formula; symmetry; case; theory; remark; result
Al3InSe4; Pm-3m; uniaxial strain ∥ [110]: -0.8%; PBEsol; doubtful; density of states within about 0.2 eV of the Fermi level 0.491 states/eV per atom
RbK4CuO2Se; P4/mmm; -; HSE06; -; theoretical smallest direct gap 2.614 eV
cesium auride; Fm-3m; -; optPBE-vdW; without LO-TO splitting; highest zone-center phonon frequency 55 cm⁻¹
Na2ZnSiS4; I-4; -; r2SCAN; -; volume 22 Å³ per atom
AlInGaBAs4; Pm; at 3 GPa; HSE06; -; lowest optical phonon at the zone centre (negative if imaginary) 58.73 cm⁻¹
L12 MnNi3; Pm-3m; uniaxial strain ∥ [110]: -2%; HSE12s; doubtful; "energy relative to the unstrained cell -122.7 meV/atom; uniaxial stress, positive in tension -2.398 GPa"
VMoSe4; P-6m2; -; rVV10; -; lowest optical phonon at the zone centre (negative if imaginary) 24.97 cm⁻¹
rock-salt yttrium nitride; Fm-3m; uniaxial strain ∥ [001]: +1.5%; PET-OMAD-S (machine-learned potential); -; "energy relative to the unstrained cell 2.816 meV/atom; uniaxial stress, positive in tension 4.093 GPa"
TiPdB; P-3m1; -; r2SCAN+rVV10; -; volume 12 Å³ per atom
inverse Heusler Fe2NiSi; -; -; r2SCAN+rVV10; -; "density of states within about 0.2 eV of the Fermi level 0.434 states/eV per atom; mean Fermi velocity 4.953 10⁵ m/s; spin polarisation near the Fermi level -19.90 %; largest spin moment on one atom 2.913 μB"
Ge2In2S5; P-3m1; -; rVV10; without LO-TO splitting; highest zone-center phonon frequency 301 cm⁻¹
GeSi3O8; Pmmm; -; r2SCAN; -; volume 8 Å³ per atom
GaAlNP; P3m1; -0.75% uniaxial strain along [11-20]; SOGGA11; -; "energy relative to the unstrained cell 0.418 meV/atom; uniaxial stress, positive in tension -1.149 GPa"
LiTiNO; Pmmn; -; HSE06; doubtful: it includes the strain energy of another functional's geometry; formation energy -2.1 eV per atom
Heusler MnCo2Sn; -; uniaxial [110] strain of +3%, laterally clamped; PBEsol; without LO-TO splitting; highest zone-center phonon frequency 248 cm⁻¹
LaZr2Ir2; I4/mmm; pressurized to 3 GPa; mBEEF; -; theoretical band gap 0.0 eV
SnSi2; I41/amd; biaxially strained by -2.25% in the (001) plane; r2SCAN; -; volume 24 Å³ per atom
Ba2PI; P-3m1; -; r2SCAN; -; theoretical band gap 1.6 eV
CuScTe2; R3m; -; r2SCAN; without LO-TO splitting; highest zone-center phonon frequency 290 cm⁻¹
Cu2GeSeTe2; Cmc21; -; PBEsol; -; volume 24 Å³ per atom
KZnP; P63/mmc; -; HSE06; without LO-TO splitting; highest zone-center phonon frequency 321 cm⁻¹
Pb5SSe3Te; R3m; -; GW (G₀W₀@r2SCAN); -; theoretical band gap 0.8 eV
Sn3S5Se; R3; -; r2SCAN+rVV10; -; volume 24 Å³ per atom
NiC2N2SeS; Cm; uniaxial [010] strain of +3%, laterally clamped; TASK; -; net magnetic moment 0.3 μB per atom